## thermal ALD of TiSi2 on Si-terminated C49-TiSi2(021) (axes a < c < b) from Ti(N(CH3)2)2Cl2, then SiH3N(CH3)2, doses: 10 Pa for 2 s then 100 Pa for 10 s, with 5 s purges
a mean-field microkinetic model on optB88-vdW//rev-vdW-DF2 (worse than guessing on published processes) results
remark: this model missed its lab check; growth from the precursor alone may be false; the model has no sink for the precursor's carbon, so any that stays limits growth; no growth of TiSi2, with solid Si3N4 favoured; that may be false, as this functional puts deposition too far uphill
net growth per cycle (GPC) of Si at 100 °C: 0.00 atoms/nm²
net growth per cycle (GPC) of Ti at 100 °C: 0.00 atoms/nm²
net growth per cycle (GPC) of Si at 200 °C: 0.00 atoms/nm²
net growth per cycle (GPC) of Ti at 200 °C: 0.00 atoms/nm²